Relaxed structures from a DFT study of AlH3(N(CH3)3) adsorbed on Al/Ir-terminated IrAl(110) precovered with 2.9 CH2CHCH2 per nm²

They can include metastable forms and reference structures, such as a clean host or a free molecule. Learned potentials proposed many of the starting structures, and made any amorphous part.

A slab (Al33C12H27Ir32N), relaxed in rev-vdW-DF2 with the first 32 atoms held:
105
Lattice="10.4141 0 0 -3.4714 9.8185 0 0 0 25" pbc="T T F"
Ir 0.868 1.227 6
Al 3.471 1.227 6
Ir 6.075 1.227 6
Al 8.678 1.227 6
Al 0 3.682 6
Ir 2.603 3.682 6
Al 5.207 3.682 6
Ir 7.81 3.682 6
Ir -0.868 6.136 6
Al 1.736 6.136 6
Ir 4.339 6.136 6
Al 6.943 6.136 6
Al -1.736 8.591 6
Ir 0.868 8.591 6
Al 3.471 8.591 6
Ir 6.075 8.591 6
Al 0 0 8.126
Ir 2.603 0 8.126
Al 5.207 0 8.126
Ir 7.81 0 8.126
Ir -0.868 2.455 8.126
Al 1.736 2.455 8.126
Ir 4.339 2.455 8.126
Al 6.943 2.455 8.126
Al -1.736 4.909 8.126
Ir 0.868 4.909 8.126
Al 3.471 4.909 8.126
Ir 6.075 4.909 8.126
Ir -2.603 7.364 8.126
Al 0 7.364 8.126
Ir 2.603 7.364 8.126
Al 5.207 7.364 8.126
Ir 0.848 1.236 10.238
Ir 2.602 3.685 10.228
Ir 7.813 3.678 10.233
Ir -0.893 6.158 10.234
Ir 4.316 6.156 10.224
Ir 0.875 8.581 10.239
Al 3.456 1.23 10.263
Ir 6.068 1.23 10.265
Al 8.67 1.23 10.274
Al -0.01 3.696 10.253
Al 5.189 3.691 10.27
Al 1.726 6.148 10.266
Al 6.934 6.151 10.27
Al -1.751 8.606 10.285
Al 3.452 8.595 10.27
Ir 6.065 8.594 10.264
Al 6.819 2.587 12.335
Al 3.471 4.907 12.326
Al -0.1 7.434 12.333
Al 5.107 7.406 12.343
Al 0.035 0.015 12.368
Al 5.203 0.001 12.368
Ir 2.579 0.107 12.395
Ir 4.254 2.445 12.449
Al 1.649 2.51 12.356
Al 8.667 4.911 12.355
Ir 0.851 4.967 12.366
Ir 6.038 5.009 12.383
Ir 7.767 0.055 12.477
Ir 9.463 2.505 12.465
Ir 2.507 7.368 12.49
Ir 7.731 7.361 12.504
H -0.305 2.369 13.973
H 4.714 9.433 14.032
C 3.421 0.22 14.414
Al 8.241 1.582 14.414
C 4.289 1.449 14.453
C 3.69 2.745 14.534
C 1.144 5.298 14.486
C 6.395 5.366 14.493
C 1.589 6.71 14.529
C 6.889 6.771 14.534
C -2.126 7.061 14.607
C 2.963 7.079 14.627
H 0.535 9.17 14.75
H 2.615 2.783 14.765
H 5.297 1.348 14.87
H 1.903 4.639 14.932
H 7.137 4.666 14.91
H -1.467 6.219 14.852
H 3.677 6.29 14.892
H 0.84 7.437 14.863
H 6.174 7.522 14.897
H 4.263 3.545 15.01
H 0.192 5.143 15.013
H -1.791 8.008 15.036
H 2.572 0.313 15.108
H 5.457 5.243 15.055
H 3.202 8.056 15.052
H 7.084 2.319 15.276
H 0.788 1.096 15.389
H 6.92 9.33 15.418
C 0.13 0.443 15.975
N 9.246 1.122 16.175
H -0.279 3.044 16.264
H 4.747 9.117 16.501
H 0.6 0.217 16.948
C 9.479 2.411 16.877
C 8.356 0.267 16.999
H 8.519 2.922 17.021
H 7.382 0.762 17.107
H -0.456 2.223 17.853
H 8.805 0.104 17.994

A slab (Al33C12H27Ir32N), relaxed in rev-vdW-DF2 with the first 32 atoms held:
105
Lattice="10.4141 0 0 -3.4714 9.8185 0 0 0 25" pbc="T T F"
Ir 0.868 1.227 6
Al 3.471 1.227 6
Ir 6.075 1.227 6
Al 8.678 1.227 6
Al 0 3.682 6
Ir 2.603 3.682 6
Al 5.207 3.682 6
Ir 7.81 3.682 6
Ir -0.868 6.136 6
Al 1.736 6.136 6
Ir 4.339 6.136 6
Al 6.943 6.136 6
Al -1.736 8.591 6
Ir 0.868 8.591 6
Al 3.471 8.591 6
Ir 6.075 8.591 6
Al 0 0 8.126
Ir 2.603 0 8.126
Al 5.207 0 8.126
Ir 7.81 0 8.126
Ir -0.868 2.455 8.126
Al 1.736 2.455 8.126
Ir 4.339 2.455 8.126
Al 6.943 2.455 8.126
Al -1.736 4.909 8.126
Ir 0.868 4.909 8.126
Al 3.471 4.909 8.126
Ir 6.075 4.909 8.126
Ir -2.603 7.364 8.126
Al 0 7.364 8.126
Ir 2.603 7.364 8.126
Al 5.207 7.364 8.126
Ir 6.08 1.226 10.233
Ir 2.578 3.697 10.224
Ir -0.856 6.133 10.239
Ir 4.336 6.136 10.228
Ir 0.84 8.608 10.234
Ir 6.059 8.607 10.238
Ir 0.862 1.236 10.264
Al 3.455 1.23 10.27
Al 8.673 1.234 10.274
Al -0.01 3.699 10.27
Al 5.193 3.695 10.27
Ir 7.805 3.687 10.265
Al 1.722 6.142 10.265
Al 6.935 6.15 10.263
Al -1.755 8.601 10.285
Al 3.455 8.597 10.254
Al 1.663 2.535 12.343
Al 6.777 2.527 12.336
Al 3.473 4.91 12.326
Al -0.099 7.435 12.333
Al 5.201 0.01 12.356
Ir 4.233 2.455 12.384
Al 8.676 4.913 12.367
Ir 6.056 4.993 12.45
Ir 2.544 7.361 12.366
Al 5.127 7.427 12.357
Ir 7.702 7.351 12.394
Al 6.939 9.78 12.368
Ir 2.579 0.076 12.504
Ir 7.736 0.062 12.468
Ir 9.481 2.477 12.475
Ir 0.832 4.998 12.488
H -0.366 2.225 14.023
H 4.588 9.327 13.985
Al 8.206 1.523 14.416
C 7.876 6.522 14.414
C 2.852 1.062 14.535
C 4.005 2.006 14.495
C 7.009 5.292 14.452
C 5.587 5.421 14.536
C 1.145 6.091 14.527
C 2.335 6.973 14.486
C 1.244 4.673 14.629
C -0.413 9.467 14.604
H -1.524 6.261 14.751
H 5.19 6.42 14.768
H 0.604 9.135 14.846
H 1.903 1.475 14.902
H 4.914 1.548 14.917
H 2.221 4.255 14.9
H 7.443 4.376 14.868
H 3.206 6.47 14.929
H 0.213 6.563 14.855
H 5.026 4.612 15.011
H 2.171 7.923 15.014
H -1.187 8.828 15.037
H 3.798 2.931 15.053
H 0.396 4.13 15.051
H 7.503 7.292 15.104
H 7.131 2.368 15.283
H 0.431 0.108 15.356
H 6.112 8.674 15.434
C 6.558 9.521 15.968
N 8.996 0.739 16.174
H 3.959 9.138 16.33
H 0.026 2.267 16.438
C 7.858 0.141 16.921
H 6.96 9.18 16.939
C 9.563 1.863 16.96
H 7.09 0.907 17.081
H 8.805 2.651 17.061
H 4.742 9.569 17.889
H 9.868 1.508 17.96

A slab (Al33C12H27Ir32N), relaxed in rev-vdW-DF2 with the first 32 atoms held:
105
Lattice="10.4141 0 0 -3.4714 9.8185 0 0 0 25" pbc="T T F"
Ir 0.868 1.227 6
Al 3.471 1.227 6
Ir 6.075 1.227 6
Al 8.678 1.227 6
Al 0 3.682 6
Ir 2.603 3.682 6
Al 5.207 3.682 6
Ir 7.81 3.682 6
Ir -0.868 6.136 6
Al 1.736 6.136 6
Ir 4.339 6.136 6
Al 6.943 6.136 6
Al -1.736 8.591 6
Ir 0.868 8.591 6
Al 3.471 8.591 6
Ir 6.075 8.591 6
Al 0 0 8.126
Ir 2.603 0 8.126
Al 5.207 0 8.126
Ir 7.81 0 8.126
Ir -0.868 2.455 8.126
Al 1.736 2.455 8.126
Ir 4.339 2.455 8.126
Al 6.943 2.455 8.126
Al -1.736 4.909 8.126
Ir 0.868 4.909 8.126
Al 3.471 4.909 8.126
Ir 6.075 4.909 8.126
Ir -2.603 7.364 8.126
Al 0 7.364 8.126
Ir 2.603 7.364 8.126
Al 5.207 7.364 8.126
Ir 0.857 1.23 10.206
Ir 6.092 1.218 10.233
Ir 2.607 3.686 10.236
Ir 7.797 3.697 10.233
Ir 0.889 8.58 10.234
Al 3.476 1.214 10.267
Al 8.684 1.23 10.257
Al 0.009 3.678 10.261
Al 5.214 3.677 10.27
Ir -0.86 6.123 10.262
Al 1.734 6.123 10.269
Ir 4.34 6.133 10.257
Al 6.95 6.137 10.292
Al -1.724 8.592 10.261
Al 3.474 8.589 10.271
Ir 6.079 8.589 10.265
Al 1.807 2.373 12.327
Al 7.007 2.42 12.335
Al 8.654 4.908 12.345
Al 5.315 7.296 12.338
Al -0.008 0.044 12.367
Al 5.164 0.023 12.364
Ir -0.793 2.459 12.368
Ir 4.393 2.467 12.386
Al 3.451 4.902 12.353
Al 0.08 7.354 12.367
Ir -0.847 9.746 12.369
Ir 0.845 4.843 12.468
Ir 6.099 4.856 12.497
Ir 2.649 7.328 12.475
Ir -2.515 7.422 12.466
Ir 4.363 9.781 12.47
H 7.467 0.516 13.985
H 2.163 7.391 14.062
Al 3.881 8.322 14.421
C -1.687 9.753 14.384
C 4.616 2.879 14.498
C -0.761 3.004 14.467
C -0.064 4.329 14.508
C 4.948 4.319 14.488
C -1.796 7.232 14.515
C -2.492 8.483 14.463
C 1.362 4.397 14.555
H 1.165 0.802 14.665
C 6.269 4.807 14.681
H 4.13 5.027 14.694
H -0.708 7.285 14.688
H 1.896 3.462 14.767
H 5.452 2.31 14.937
H 8.652 3.06 14.918
H -0.618 5.167 14.937
H 6.932 8.521 14.933
H -0.189 2.24 15.02
H 1.825 5.272 15.019
H 3.697 2.647 15.056
H 7.01 4.107 15.083
H 6.356 5.827 15.058
H -2.26 6.408 15.057
H -0.834 9.735 15.078
H 4.972 0.378 15.159
H 5.011 7.574 15.312
H 0.918 8.577 15.609
C 1.527 9.426 15.941
H 7.171 1.115 16.092
N 2.917 8.962 16.159
C 7.202 0.237 16.749
H 2.317 6.992 16.659
H 4.773 9.718 16.845
H 4.582 0.018 16.877
C 2.887 7.818 17.106
H 3.911 7.48 17.302
H 6.807 0.508 17.742
H 2.4 8.127 18.047

A slab (Al33C12H27Ir32N), relaxed in rev-vdW-DF2 with the first 32 atoms held:
105
Lattice="10.4141 0 0 -3.4714 9.8185 0 0 0 25" pbc="T T F"
Ir 0.868 1.227 6
Al 3.471 1.227 6
Ir 6.075 1.227 6
Al 8.678 1.227 6
Al 0 3.682 6
Ir 2.603 3.682 6
Al 5.207 3.682 6
Ir 7.81 3.682 6
Ir -0.868 6.136 6
Al 1.736 6.136 6
Ir 4.339 6.136 6
Al 6.943 6.136 6
Al -1.736 8.591 6
Ir 0.868 8.591 6
Al 3.471 8.591 6
Ir 6.075 8.591 6
Al 0 0 8.126
Ir 2.603 0 8.126
Al 5.207 0 8.126
Ir 7.81 0 8.126
Ir -0.868 2.455 8.126
Al 1.736 2.455 8.126
Ir 4.339 2.455 8.126
Al 6.943 2.455 8.126
Al -1.736 4.909 8.126
Ir 0.868 4.909 8.126
Al 3.471 4.909 8.126
Ir 6.075 4.909 8.126
Ir -2.603 7.364 8.126
Al 0 7.364 8.126
Ir 2.603 7.364 8.126
Al 5.207 7.364 8.126
Ir 0.859 1.237 10.241
Ir 2.635 3.667 10.236
Ir 7.829 3.666 10.224
Ir -0.869 6.135 10.229
Ir 4.327 6.148 10.236
Ir 0.882 8.581 10.236
Al 3.48 1.222 10.283
Ir 6.075 1.22 10.26
Al 8.689 1.229 10.271
Al 0.006 3.672 10.266
Al 5.218 3.674 10.264
Al 1.739 6.123 10.257
Al 6.956 6.135 10.27
Al -1.728 8.589 10.266
Al 3.472 8.591 10.274
Ir 6.075 8.597 10.262
Al 1.813 2.391 12.338
Al 7.022 2.435 12.345
Al 8.664 4.933 12.344
Al 5.318 7.247 12.326
Al 10.393 0.011 12.373
Ir 6.115 4.817 12.373
Ir 0.844 4.86 12.378
Al 3.449 4.907 12.359
Al 0.067 7.315 12.354
Ir -0.855 9.734 12.393
Al 1.688 9.813 12.359
Ir -0.79 2.469 12.485
Ir 4.385 2.484 12.49
Ir 2.677 7.317 12.473
Ir -2.542 7.39 12.465
Ir 4.347 9.79 12.468
H 1.982 7.488 13.948
H 7.46 0.339 14.071
Al 3.92 8.233 14.403
C 0.072 3.022 14.525
C 4.478 3.611 14.48
C 0.695 4.379 14.489
C 5.596 4.596 14.47
C -2.507 8.431 14.474
C -1.492 9.532 14.464
C 4.713 2.207 14.623
C 9.067 2.868 14.577
C -2.104 7.062 14.578
H 8.475 3.767 14.789
H 3.497 3.987 14.801
H -1.057 6.863 14.845
H 6.897 8.673 14.83
H 1.568 0.632 14.907
H 5.722 1.902 14.932
H 0.685 2.21 14.932
H 5.307 5.556 14.917
H 3.909 1.597 15.042
H 8.659 1.96 15.028
H 6.468 4.197 15.013
H 1.678 4.384 14.981
H 0.055 5.113 15.005
H 7.605 6.349 15.014
H -0.608 9.249 15.049
H 5.202 7.597 15.159
H 0.992 8.05 15.733
H 1.469 9.767 15.67
C 1.574 8.834 16.231
H 2.545 6.362 16.306
N 2.998 8.431 16.262
H 7.127 0.599 16.599
C 3.094 7.097 16.912
H 4.147 6.797 16.974
H 4.841 9.14 17.017
C 3.78 9.42 17.044
H 1.193 8.975 17.257
H 2.651 7.144 17.921
H 3.426 9.442 18.089

A slab (Al33C12H27Ir32N), relaxed in rev-vdW-DF2 with the first 32 atoms held:
105
Lattice="10.4141 0 0 -3.4714 9.8185 0 0 0 27.5" pbc="T T F"
Ir 0.868 1.227 6
Al 3.471 1.227 6
Ir 6.075 1.227 6
Al 8.678 1.227 6
Al 0 3.682 6
Ir 2.603 3.682 6
Al 5.207 3.682 6
Ir 7.81 3.682 6
Ir -0.868 6.136 6
Al 1.736 6.136 6
Ir 4.339 6.136 6
Al 6.943 6.136 6
Al -1.736 8.591 6
Ir 0.868 8.591 6
Al 3.471 8.591 6
Ir 6.075 8.591 6
Al 0 0 8.126
Ir 2.603 0 8.126
Al 5.207 0 8.126
Ir 7.81 0 8.126
Ir -0.868 2.455 8.126
Al 1.736 2.455 8.126
Ir 4.339 2.455 8.126
Al 6.943 2.455 8.126
Al -1.736 4.909 8.126
Ir 0.868 4.909 8.126
Al 3.471 4.909 8.126
Ir 6.075 4.909 8.126
Ir -2.603 7.364 8.126
Al 0 7.364 8.126
Ir 2.603 7.364 8.126
Al 5.207 7.364 8.126
Ir 0.864 1.23 10.226
Ir 6.057 1.238 10.226
Ir 2.619 3.679 10.228
Ir 7.853 3.652 10.224
Ir -0.835 6.105 10.205
Al 6.945 6.138 10.239
Ir 4.3 6.166 10.227
Ir 0.875 8.586 10.226
Ir 6.038 8.608 10.209
Al 3.472 1.233 10.289
Al 8.685 1.223 10.289
Al -0.002 3.673 10.311
Al 5.222 3.697 10.291
Al 1.737 6.143 10.291
Al -1.751 8.571 10.282
Al 3.47 8.585 10.311
Ir 6.123 4.966 12.279
Ir 7.789 7.309 12.274
Al 1.802 9.79 12.348
Ir 2.629 0.045 12.39
Ir 7.869 0.03 12.399
Al 1.692 2.484 12.351
Al 6.912 2.532 12.367
Al 3.564 4.896 12.37
Ir 0.908 4.954 12.402
Al -0.084 7.386 12.376
Al -3.412 9.732 12.409
Ir 4.336 2.417 12.482
Ir 9.528 2.404 12.481
Al -1.71 4.913 12.487
Ir 2.575 7.337 12.494
Al 5.219 7.378 12.513
C 2.978 0.42 14.499
C 7.934 0.609 14.494
C 4.141 1.348 14.51
C 8.547 1.966 14.508
C 1.259 5.328 14.51
C 2.413 6.262 14.531
C -0.454 2.132 14.614
C 3.99 2.763 14.628
C 2.25 7.672 14.644
H 5.1 0.918 14.824
H 7.908 2.802 14.826
H 3.385 5.846 14.833
H 0.116 1.242 14.905
H 3 3.131 14.917
H 1.254 8.034 14.926
H 6.944 0.616 14.967
H 2.098 0.879 14.971
H -0.072 3.06 15.043
H 4.815 3.351 15.039
H 1.48 4.396 15.047
H 0.366 5.791 14.961
H -0.282 9.298 15.024
H 5.096 9.701 15.026
H 3.071 8.252 15.068
H -2.46 7.277 15.341
H 8.393 5.588 15.75
H 6.676 6.099 15.717
C 7.695 6.415 15.973
H -3.326 9.467 16.817
H -1.022 8.103 17.111
H 5.072 7.678 17.25
N 7.771 6.785 17.406
H -0.544 6.422 17.529
C -1.267 7.231 17.73
Al 6.459 8.324 17.772
H 8.109 4.78 18.047
H 6.39 5.298 17.996
C 7.412 5.613 18.24
H -1.215 7.517 18.788
H 7.458 5.893 19.3
H 6.637 8.519 19.356

A slab (Al32C9H15Ir32), relaxed in rev-vdW-DF2 with the first 32 atoms held:
88
Lattice="10.4141 0 0 -3.4714 9.8185 0 0 0 25" pbc="T T F"
Ir 0.868 1.227 6
Al 3.471 1.227 6
Ir 6.075 1.227 6
Al 8.678 1.227 6
Al 0 3.682 6
Ir 2.603 3.682 6
Al 5.207 3.682 6
Ir 7.81 3.682 6
Ir -0.868 6.136 6
Al 1.736 6.136 6
Ir 4.339 6.136 6
Al 6.943 6.136 6
Al -1.736 8.591 6
Ir 0.868 8.591 6
Al 3.471 8.591 6
Ir 6.075 8.591 6
Al 0 0 8.126
Ir 2.603 0 8.126
Al 5.207 0 8.126
Ir 7.81 0 8.126
Ir -0.868 2.455 8.126
Al 1.736 2.455 8.126
Ir 4.339 2.455 8.126
Al 6.943 2.455 8.126
Al -1.736 4.909 8.126
Ir 0.868 4.909 8.126
Al 3.471 4.909 8.126
Ir 6.075 4.909 8.126
Ir -2.603 7.364 8.126
Al 0 7.364 8.126
Ir 2.603 7.364 8.126
Al 5.207 7.364 8.126
Ir 0.906 1.199 10.226
Al 8.674 1.226 10.241
Ir 6.043 1.259 10.207
Ir 2.587 3.685 10.226
Ir 7.765 3.713 10.225
Ir -0.852 6.127 10.224
Ir 4.342 6.133 10.225
Ir 0.861 8.597 10.226
Ir 6.112 8.576 10.209
Al 3.47 1.221 10.29
Al -0.017 3.667 10.288
Al 5.209 3.691 10.312
Al 1.733 6.132 10.286
Al 6.935 6.141 10.287
Al -1.735 8.598 10.309
Al 3.486 8.614 10.284
Ir 7.835 0.06 12.279
Ir 9.496 2.401 12.276
Al 3.511 4.879 12.345
Al -0.068 7.396 12.345
Ir 4.298 2.413 12.399
Al 1.642 2.472 12.364
Al -1.707 4.837 12.36
Ir 2.571 7.318 12.386
Ir 7.752 7.334 12.397
Al 5.143 7.453 12.395
Al 1.821 9.798 12.38
Ir 2.627 0.034 12.491
Al 6.915 2.448 12.51
Ir 0.864 4.946 12.477
Ir 6.094 4.962 12.481
Al 6.927 9.807 12.515
C 2.8 1.104 14.528
C 3.95 2.044 14.509
C 7.048 5.407 14.508
C 1.058 6.016 14.501
C 7.686 6.755 14.489
C 2.235 6.924 14.493
C 1.181 4.6 14.626
C 5.631 5.272 14.598
C -0.497 9.512 14.633
H 1.827 1.515 14.831
H 0.105 6.466 14.806
H 2.162 4.213 14.922
H 7.663 4.565 14.854
H 5.071 6.18 14.854
H 3.106 6.432 14.949
H 0.501 9.158 14.914
H 4.845 1.594 14.966
H 3.717 2.978 15.038
H 0.342 4.028 15.029
H 5.223 4.363 15.044
H -1.74 6.732 14.968
H 7.064 7.496 15.016
H 2.053 7.861 15.033
H -1.312 8.92 15.05
